DFT results

When rhombohedral In$_2$ZnMg$_4$Sr (No. 166) is calculated with DFT (r2SCAN), the permittivity at 633 nm (ε1) is -24 and the permittivity at 633 nm (ε2) is 30.

We ran hybrid DFT (HSE06) on monoclinic Co$_3$CrAs$_4$ (No. 6) and found that its theoretical band gap is 0.00 eV.

We ran DFT (r2SCAN) on cubic PbHfO3 (Pm-3m) and found that its electron effective mass is 0.30 m_e.

When hexagonal Ca$_3$BN$_3$ (No. 176) is calculated with DFT (r2SCAN), the mean Bader charge (Ca) is 1.43 e, the mean Bader charge (B) is 2.08 e and the mean Bader charge (N) is -2.12 e.

When tetragonal Mo$_2$AgYbO$_8$ (No. 82) is calculated with DFT (r2SCAN), the energy above hull is 0.0 meV/atom, the cohesive energy is 5.47 eV/atom, the density is 6.61 g/cm³ and the formation energy with spin-orbit coupling is -2.238 eV/atom.

When monoclinic Fe$_2$GeP (No. 14) is calculated with DFT (r2SCAN), the field gradient Vzz (Ge) is 8.63 ×10²¹ V/m², the field gradient's asymmetry (Ge) is 0.51, the quadrupole coupling size (Ge) is 40.9 MHz, the highest NQR line (Ge) is 6.67 MHz, the field gradient Vzz (P) is -4.31 ×10²¹ V/m² and the field gradient's asymmetry (P) is 0.69.

When C₂H₅AgN₂O₅ (No. 4) is calculated with r²SCAN+rVV10 shifted to the HSE06 gap, the refractive index at 589 nm (along b) is 1.70, the refractive index at 589 nm (nearly perpendicular to the ab plane) is 1.72 and the refractive index at 589 nm (at 9° from a) is 1.85.

When orthorhombic Hf$_5$Mg$_3$ (No. 25) is calculated with DFT (r2SCAN), the permittivity at 633 nm (ε1) is -5.2 and the permittivity at 633 nm (ε2) is 25.